Simulation summary

* Zr₄NiGa in P4/mcc, tetragonal: DFT-r2SCAN average volume per atom 19.4 Å^3/atom
* SrMo₅O₈ in P2₁/c, monoclinic: DD-r2SCANH with spin-orbit coupling calculated E_gap 0.58 eV